Simulation summary

tetragonal Ag3GaSr (I4mm), neutral vacancy on the Ga sublattice (V_{Ga}), relative to the pure elements, supercell of 25 atoms
functional: HSE06
remark: doubtful: it includes the strain energy of another functional's geometry
formation energy E_f: -0.34 eV

cubic CoMg (Fd-3m)
functional: TASK
density of states within about 0.4 eV of the Fermi energy: 0.747 states/eV per atom
DOS spin polarization near EF: -58.47 %
largest on-site spin moment: 1.870 μ_B

orthorhombic CuNaS3Ti (Pnma)
functional: r²SCAN+rVV10
calculated maximum gap around the Fermi energy: 0.271 eV
calculated E_gap (HOMO-LUMO): 0.271 eV

Sr5Ge2Si (I4/mcm), Pb substituting for Si, 1 in 4
functional: PET-OMAD-S (machine-learned potential)
ΔE_sub: -0.76 eV

NbMnRh6 (P4/mmm), neutral Mn vacancy, 32-atom cell, from the pure elements
functional: r2SCAN
formation energy E_f: 2.87 eV

monoclinic AlCo3Si5 (C2/c)
functional: PBEsol
atomic volume: 12.8 Å³ per atom

LaGeI (P-3m1), sheet, 1 layer
functional: HSEsol+SOC
calculated band gap: 0.00 eV

monoclinic Cd3S7Zn4 (Cm), neutral native S interstitial (S_{i}), relative to the pure elements, supercell of 28 atoms
functional: HSE06
remark: doubtful: it includes the strain energy of another functional's geometry
formation energy E_f: 1.81 eV

SnAl2O4 (Ama2), neutral O vacancy (site 1 of 3), 42-atom cell
functional: DD-RSH-CAM
calculated maximum gap around the Fermi energy: 4.475 eV
calculated E_gap (HOMO-LUMO): 4.475 eV

CsIO3 (Pmn21), (110) surface, 15.0 Å film
functional: LDA
ionisation energy: 5.90 eV

rock-salt PbSe (Fm-3m), Gd substituting for Pb, 1 in 16
functional: HISS
remark: doubtful: the k-mesh, or the interpolation on it, may be too coarse
net magnetic moment of the simulation cell (spin only): 7 μ_B

rhombohedral Hf2InN (11-20) (R3m), film thickness 4.8 Å
functional: HSE06
density of states within about 0.2 eV of the Fermi energy: 0.575 states/eV per atom

tetragonal MnO6Sr2Te (100) (I4/m), film thickness 11.2 Å
functional: r²SCAN+rVV10
remark: not the ground state
largest on-site spin moment: 3.337 μ_B

triclinic C4K3N4O2Re (P-1), neutral N-on-C antisite (N_{C}) (site 1 of 2), 28 atoms per supercell
functional: r2SCAN
remark: doubtful: the result may have an error that comes from the set-up or the analysis
largest on-site spin moment: 0.144 μ_B

hexagonal AgIn3Pt2Y3 (P-62m)
functional: PBEsol
softest optical mode frequency at q = 0 (negative if unstable): 79.14 cm^-1

Ta2Nb2Ru (I4/mmm), Hf substituting for Ta, 1 in 10
functional: OFR2
density of states within about 0.4 eV of the Fermi energy: 0.680 states/eV per atom

hexagonal AsIn3P2 (P6_3mc)
functional: mBEEF
conduction-band effective mass: 0.06 m_e

tetragonal NbO4Ru (110) (I4_1md), film thickness 4.8 Å
functional: SevenNet-l3i5 (machine-learned potential)
γ_surf: 0.98 J m⁻²

tetragonal La2Ni2Sn (P4/mbm), neutral vacancy on the La sublattice (V_{La}), relative to the pure elements, supercell of 30 atoms
functional: AM05
remark: doubtful: it includes the strain energy of another functional's geometry
formation energy E_f: 3.82 eV

cubic Pd7Ru (Fm-3m), Mo on the Ru site (Mo_{Ru}), substituted fraction x = 1/4
functional: r2SCAN
remark: doubtful
density of states within about 0.4 eV of the Fermi energy: 1.494 states/eV per atom

orthorhombic BiHfTi (001) (Pnma), film thickness 9.1 Å
functional: HSE06
calculated band gap: 0.00 eV

rhombohedral AsMg2SbSe6 (R3)
functional: rev-vdW-DF2
enthalpy of formation: -0.49 eV atom⁻¹

tetragonal Ge2Si3Sn (100) (I-4m2), 8.0 Å layer with hydrogen surface passivation
functional: HSE06
calculated band gap: 1.34 eV

Ba3Hf2MnO9 (P-3m1), neutral H interstitial, 30-atom cell
functional: BLYP
net magnetic moment of the simulation cell (spin only): 6.997 μ_B
largest on-site spin moment: 3.489 μ_B

Ag (Fm-3m), (311) surface, 15.9 Å film
functional: r2SCAN
remark: doubtful
vacuum work function: 4.17 eV
expt.: Ag (Fm-3m): work function = 4.26 eV (pure bulk)

tetragonal InRh3Sn4Sr2 (P-4m2), neutral In-on-Sn antisite (In_{Sn}) (site 2 of 3), relative to the pure elements, supercell of 30 atoms
functional: r²SCAN+SOC
remark: doubtful: it includes the strain energy of another functional's geometry
formation energy E_f: 0.22 eV

rhombohedral AsLa8S3Te4 (R-3m), neutral native As interstitial (As_{i}), relative to the pure elements, supercell of 32 atoms
functional: HSE06
remark: doubtful: it includes the strain energy of another functional's geometry
formation energy E_f: 2.08 eV

tetragonal Al3Ca2MgZn4 (P-4m2), neutral vacancy on the Zn sublattice (V_{Zn}) (site 1 of 3), relative to the pure elements, supercell of 30 atoms
functional: HSE06
remark: doubtful: it includes the strain energy of another functional's geometry
formation energy E_f: 0.76 eV

Pt2S2SeTe (P2/m), neutral Te vacancy, 24-atom cell
functional: rVV10
density of states within about 0.4 eV of the Fermi energy: 0.299 states/eV per atom

monoclinic Ag5Pt2 (001) (C2/m), film thickness 12.4 Å
functional: PBEsol
vacuum work function: 4.31 eV

Rb4GeO4 (P-1)
functional: PBEsol
conduction-band effective mass: 0.38 m_e

trigonal C2N3Nb3Ta2 (P3m1)
functional: optB88-vdW
density of states within about 0.4 eV of the Fermi energy: 0.449 states/eV per atom